Calculated properties

Si2H6 adsorbed on Mo(110) precovered with 3.6 Br per nm² (1.12 nm² cell) was studied in rev-vdW-DF2 (remark: it may split as it lands), where its nearest-neighbour Si_ads–Mo_surf distance equals 2.57 Å, its nearest-neighbour H_ads–Mo_surf distance equals 1.84 Å, its maximum Si–H bond distance in the adsorbate equals 1.79 Å and its intra-adsorbate Si–Si bond length equals 2.36 Å.